DFT results

crystal & system & theory & remark & result \\
\hline
Si(110), with one H on each top Si atom & etch step (*Si)(*SiH)2Si• + CHF3(g) → (*Si)(*SiH)2SiF + CHF2(g) (the dangling bond taking F from CHF3), 1.25 nm² cell & HSE06-D3(BJ)//r²SCAN+rVV10 & its k-points omit Γ, so the gap may be too wide & computed energy gap Eg of the thin slab with its surface states prior to the reaction 1.57 eV; HOMO level of the slab before the etch step (E_vac = 0) -5.28 eV; E_LUMO − E_vac of the slab before reaction -3.71 eV; computed electronic gap of the thin slab model at the TS geometry, counting surface states 1.14 eV; computed band gap Eg of the thin slab after reaction (surface states included, any gas-phase product removed) 2.51 eV; vacuum-referenced energy of the slab's highest occupied state after reaction and desorption of any volatile product -5.69 eV \\
β-Si3N4(0001) with 6.0 NH2 and 6.0 NH per nm² & reaction N-H* + N-Sn(NMe2)3* → (N)2Sn(NMe2)2* + HNMe2 (later ligand exchange; following N-H* + Sn(NMe2)4 → N-Sn(NMe2)3* + HNMe2; the grafted Sn is bonded to one NH of the surface), 1.50 nm² cell & HSE06-D3(BJ)//r²SCAN+rVV10 & - & computed initial band gap Eg of the thin slab with its surface states 4.04 eV; E_HOMO (slab, vs. vacuum, before reaction) -4.88 eV; vacuum-referenced LUMO level of the slab prior to the reaction -0.84 eV; computed E_gap (thin slab, incl. surface states, TS) 3.95 eV \\